DFT results

Calculations on perovskite PrScO3 (stress-free, space group Pnma, pseudocubic axes a ≤ b ≤ c) with DFT-PBEsol (remark: the same calculation in PBEsol on the r2SCAN+rVV10 structure missed its lab check) yield an electronic dielectric constant along a of 4.83, an ion-clamped dielectric constant along b of 5.07 and a c-axis electronic dielectric constant of 5.07.